crystal & space group & system & method & remark & result \\
\hline
Ir & Fm-3m & interstitial C next to a vacancy of Ir & DFT-r2SCAN & not checked against measurements & defect formation energy relative to the lowest-energy C site 0.40 eV \\
orthorhombic ReAl6 & Cmcm & interstitial C atom next to an Al vacancy, vacancy on the 8g Al site & DFT-r2SCAN & not checked against measurements & defect formation energy relative to the lowest-energy C site at the Al-rich limit where a native defect becomes spontaneous 2.87 eV; defect formation energy relative to the lowest-energy C site at the Re-rich limit where a native defect becomes spontaneous 1.46 eV; relative formation energy of C (most stable site = 0) at chemical potentials midway between the two limits 1.69 eV \\
orthorhombic titanium disilicide (TiSi2) & Cmcm & C incorporated on the Si sublattice, the 4c Si site whose nearest neighbor is Si at 2.38 Å & RPBE & not checked against measurements & defect formation energy relative to the lowest-energy C site at the Si-rich limit where a native defect becomes spontaneous 0.77 eV \\
orthorhombic Rh2Si & Pnma & interstitial C atom next to a Rh vacancy, vacancy on the 4c Rh site whose nearest neighbor is Si at 2.47 Å & DFT-PBEsol & not checked against measurements & defect formation energy relative to the lowest-energy C site at the Rh-rich limit where a native defect becomes spontaneous 3.02 eV; defect formation energy relative to the lowest-energy C site at the Si-rich limit where a native defect becomes spontaneous 0.00 eV; relative formation energy of C (most stable site = 0) at chemical potentials midway between the two limits 0.95 eV \\